crystal & case & theory & force pulling the Cu back (at 154.33 fs) [eV/Å] \\
\hline
bare Cu(110) & recoil ejection of Cu from the surface, kick along the outward normal to the Cu atom, which has 7 Cu-Cu bonds to the surface and is outermost, 0.72 nm² cell at 0 K, one trajectory after a recoil of 4.723 eV & r2SCAN molecular dynamics & 0.32 \\